Calculated properties

When diethyl sulfide adsorbed on methylated amorphous SiO2 with 2.8 Si-CH3/nm² and 1.4 OH/nm² (model of SiOCH) (1.45 nm² cell) is calculated with r2SCAN+rVV10 (remark: one patch of a glass that a learned potential made; the slab may have a lower form), the dipole moment change per cell upon adsorption (positive end outward = positive) is 0.00 e Å, the zero-point energy (ZPE) contribution to the adsorption energy is 0.03 eV and the adsorption entropy ΔS_ads at 250 °C and 1 bar, harmonic approximation is -159 J/(mol K).